TbBiV2W2O12 (P21) | r²SCAN+U | phonon mean free path at 50% cumulative lattice thermal conductivity at room temperature (BTE, r2SCAN+U) 29.6 nm | four-phonon contribution to the total scattering rate of heat-carrying phonons at room temperature (BTE, r2SCAN+U) 5.5 %
Ca2AgNi2V2O8(AsO4) (#142) | r²SCAN+U | phonon mean free path at 50% cumulative lattice thermal conductivity at room temperature (BTE, r2SCAN+U) 34.4 nm | four-phonon contribution to the total scattering rate of heat-carrying phonons at room temperature (BTE, r2SCAN+U) 6.0 %
KCoMn2O6 (Cmcm) | r²SCAN+U | phonon mean free path at 50% cumulative lattice thermal conductivity at room temperature (BTE, r2SCAN+U) 28.6 nm | four-phonon contribution to the total scattering rate of heat-carrying phonons at room temperature (BTE, r2SCAN+U) 9.0 %
NaCoO2 (Pna21) | r²SCAN+U | phonon mean free path at 50% cumulative lattice thermal conductivity at room temperature (BTE, r2SCAN+U) 15.4 nm | four-phonon contribution to the total scattering rate of heat-carrying phonons at room temperature (BTE, r2SCAN+U) 16.0 %
Mg15NiO16 (P4/mmm) | r²SCAN+U | phonon mean free path at 50% cumulative lattice thermal conductivity at room temperature (BTE, r2SCAN+U) 254.8 nm | four-phonon contribution to the total scattering rate of heat-carrying phonons at room temperature (BTE, r2SCAN+U) 5.0 %
Cs5Tl3Ni8Cr12O48 (#146) | r²SCAN+U | phonon mean free path at 50% cumulative lattice thermal conductivity at room temperature (BTE, r2SCAN+U) 26.1 nm | four-phonon contribution to the total scattering rate of heat-carrying phonons at room temperature (BTE, r2SCAN+U) 25.9 %
WOF3 (#19) | r²SCAN+U | phonon mean free path at 50% cumulative lattice thermal conductivity at room temperature (BTE, r2SCAN+U) 20.1 nm | four-phonon contribution to the total scattering rate of heat-carrying phonons at room temperature (BTE, r2SCAN+U) 12.7 %
rhodonite (manganese(II) metasilicate) (#2) | r²SCAN+U | phonon mean free path at 50% cumulative lattice thermal conductivity at room temperature (BTE, r2SCAN+U) 12.4 nm | four-phonon contribution to the total scattering rate of heat-carrying phonons at room temperature (BTE, r2SCAN+U) 11.0 %
MgNiO2 (P4/nmm) | r²SCAN+U | phonon mean free path at 50% cumulative lattice thermal conductivity at room temperature (BTE, r2SCAN+U) 123.7 nm | four-phonon contribution to the total scattering rate of heat-carrying phonons at room temperature (BTE, r2SCAN+U) 5.5 %
HfV2O6 (C2/m) | r²SCAN+U | phonon mean free path at 50% cumulative lattice thermal conductivity at room temperature (BTE, r2SCAN+U) 36.7 nm | four-phonon contribution to the total scattering rate of heat-carrying phonons at room temperature (BTE, r2SCAN+U) 8.9 %
SrW2O6 (#12) | r²SCAN+U | phonon mean free path at 50% cumulative lattice thermal conductivity at room temperature (BTE, r2SCAN+U) 22.3 nm | four-phonon contribution to the total scattering rate of heat-carrying phonons at room temperature (BTE, r2SCAN+U) 6.3 % | fraction of bulk lattice thermal conductivity retained at a grain size of 50 nm (300 K, r2SCAN+U) 65 %
fayalite (iron(II) orthosilicate) | r²SCAN+U | phonon mean free path at 50% cumulative lattice thermal conductivity at room temperature (BTE, r2SCAN+U) 16.6 nm | four-phonon contribution to the total scattering rate of heat-carrying phonons at room temperature (BTE, r2SCAN+U) 10.0 %
LiNiCr(PO4)2 (#31) | r²SCAN+U | phonon mean free path at 50% cumulative lattice thermal conductivity at room temperature (BTE, r2SCAN+U) 51.4 nm | four-phonon contribution to the total scattering rate of heat-carrying phonons at room temperature (BTE, r2SCAN+U) 4.2 %
CuGeO3 (copper metagermanate) (#14) | r²SCAN+U | phonon mean free path at 50% cumulative lattice thermal conductivity at room temperature (BTE, r2SCAN+U) 50.3 nm | four-phonon contribution to the total scattering rate of heat-carrying phonons at room temperature (BTE, r2SCAN+U) 6.0 %
Zn2VO4 (#74) | r²SCAN+U | phonon mean free path at 50% cumulative lattice thermal conductivity at room temperature (BTE, r2SCAN+U) 52.4 nm | four-phonon contribution to the total scattering rate of heat-carrying phonons at room temperature (BTE, r2SCAN+U) 8.0 %
MgMnTi2O6 (#146) | r²SCAN+U | phonon mean free path at 50% cumulative lattice thermal conductivity at room temperature (BTE, r2SCAN+U) 56.8 nm | four-phonon contribution to the total scattering rate of heat-carrying phonons at room temperature (BTE, r2SCAN+U) 4.8 % | κ_lat/α_linear (300 K, r2SCAN+U) 1.02 MW/m